Calculated properties

Formula; Symmetry; Case; Functional; Remark; Result; experiment
K2ZrTiO6; Cm; 1:1 superlattice; r²SCAN; doubtful; direction-averaged hole mass mh (harmonic mean) 4.701 mₑ; -
MgZnSbN3; Cm; 2:2 superlattice; HSE06; -; direction-averaged hole mass mh (harmonic mean) 0.628 mₑ; -
Na2Cu2BrClI2; P3m1; 2:2 superlattice; r2SCAN+D4; -; direction-averaged hole mass mh (harmonic mean) 0.813 mₑ; -
3R-CuGaO2; -; -; AM05; doubtful; direction-averaged hole mass mh (harmonic mean) 1.704 mₑ; -
CsZnP; P63/mmc; -; SCAN+rVV10; -; direction-averaged hole mass mh (harmonic mean) 0.217 mₑ; -
GaAlSeS; P3m1; -; TPSS; -; direction-averaged hole mass mh (harmonic mean) 0.588 mₑ; -
Ba2SrMgSe4; P2/m; -; HSE06; -; direction-averaged hole mass mh (harmonic mean) 0.461 mₑ; -
alpha-cristobalite GeO2; P41212; -; PBEsol; -; direction-averaged hole mass mh (harmonic mean) 2.705 mₑ; -
Si2Ge2N4SO; Cm; 2:2 superlattice; MGGAC; -; direction-averaged hole mass mh (harmonic mean) 1.948 mₑ; -
LaGaTeSe; Pm; 2:2 superlattice; TPSS; -; "direction-averaged hole mass mh (harmonic mean) 0.342 mₑ; median photon energy hν for optical transitions 3.305 eV"; -
2H-GaAs; -; -; PBEsol; -; direction-averaged hole mass mh (harmonic mean) 0.079 mₑ; GaAs (phase not stated): hole mass = 0.082 m_e (smallest effective mass)
Ba2SrMgSe2S2; Pm; 3:3 superlattice; BEEF-vdW; -; direction-averaged hole mass mh (harmonic mean) 0.653 mₑ; -